First-principles data

a-InGaZnO4 (cooling rate 3 K/ps), O atom (neighbours Ga at 1.80 Å (which has 3 O), In at 2.16 Å (5 O), In at 2.18 Å (6 O); 2.92 Å from the defect) at an O vacancy (charge +1; the missing O was bonded to 2 In and 1 Ga; nearest metals Ga at 1.7 Å, In at 1.9 Å, In at 2.4 Å, Zn at 3.2 Å and Zn at 3.3 Å)
functional: r2SCAN
remark: not checked against measurements; a learned potential made the glass; this form is never the stable one in HSE06
A_iso(¹⁷O): -36.6 MHz
¹⁷O hyperfine tensor eigenvalue closest to zero: -23.9 MHz
¹⁷O HFC tensor principal value of intermediate magnitude: -24.2 MHz
¹⁷O hyperfine coupling A_zz (largest-magnitude principal value): -61.9 MHz

amorphous InGaZnO_x (In/Ga/Zn molar ratio 5/1/6), In atom (bonded to 4 O and 1 H; to 6 O without the defect; 2.00 Å from the defect) at an O vacancy holding one H (charge -1; as H on metal; the missing O was bonded to 4 In; nearest metals In at 1.7 Å, In at 2.2 Å, In at 2.3 Å, In at 2.6 Å and In at 3.7 Å)
functional: r2SCAN
remark: not checked against measurements; a learned potential made the glass; it may ionize in a larger cell; metals trap two of the electrons, and in HSE06 such forms are almost never as stable as charge +1; without the cell's charged background, about 0.2 eV higher per unit of positive charge; with the core hole its sign may differ
In 1s BE shift (initial state only) vs. mean In BE of the defect-free film: 0.35 eV
In 1s BE shift (initial state only, same atom, defective minus pristine): 0.28 eV

the aqueous cleavage of the Si-C bond of Si(OH)3-CH3 (a cluster model of a low-k organosilicate) by HF2⁻, 3 further explicit waters, etchant at 1 mol/L, associative path
functional: DLPNO-CCSD(T)/CBS//B3LYP-D4 plus ωB97M-V/SMD solvation
remark: this method missed its lab check
reactant-complex free energy at 25 °C, referenced to the free reactants: 12.8 kJ mol⁻¹
relative Gibbs energy of TS1 (Si-F formation, 25 °C, separated reactants taken as zero): 72.5 kJ mol⁻¹
Gibbs energy of the addition intermediate at 25 °C measured from the isolated reactants: 43.1 kJ mol⁻¹
Gibbs energy at 25 °C of the second transition state, where the Si–C bond is cleaved and hydrogen is transferred, referenced to infinitely separated reactants: 155.6 kJ mol⁻¹
G(product complex) − G(separated reactants) at 25 °C: -96.8 kJ mol⁻¹

bare Co(0001), ordered monolayer of the carboxylic acid C13H26O2 (R-COOH → RCOO* + ½ H2, R = dodecyl), 5.44 molecules per nm², 2 per cell
functional: BEEF-vdW on rev-vdW-DF2 geometries
remark: this kind of calculation missed its lab check; such changes were mostly too negative
change in work function after coating (Δφ): -1.40 eV

N2H4* + Cl* → NH2NH* + HCl* on Mo(321)
functional: rev-vdW-DF2
remark: this method missed its lab check; only an estimate, as no saddle converged
ΔE‡ from the separately adsorbed reactants: 2.03 eV

nickel monosilicide [#62], freestanding (010) thin film (t = 0.67 nm), 4-atomic-layer-thick film
functional: PBEsol on rescaled r²SCAN geometries
remark: not checked against measurements
formation energy per atom relative to the parent bulk crystal at 0 K: 0.474 eV/atom
surface excess energy based on nominal area at 0 K: 2.14 J/m^2

Ru2Al3 [I4/mmm], randomly placed interstitial O atoms, 12.0 per 100 lattice sites
functional: r²SCAN on PBEsol geometries
remark: a cell changed shape, which a film might not allow
rough proportion of the projected density of states (PDOS) at the Fermi energy due to aluminum: 4 %
rough proportion of the projected density of states (PDOS) at the Fermi energy due to ruthenium: 93 %
rough proportion of the projected density of states (PDOS) at the Fermi energy due to oxygen: 3 %

Si(110) surface with each topmost Si atom capped by one hydrogen atom, reaction Si-H* + AsH3 → Si-AsH2* + H2, 1.25 nm² periodic slab, gas held at 10 Pa
functional: transition-state theory on HSE06-D3(BJ)//r²SCAN+rVV10
remark: not checked against measurements
log10 of the desorption rate constant of the gaseous product in s⁻¹ at 250 °C: 11.9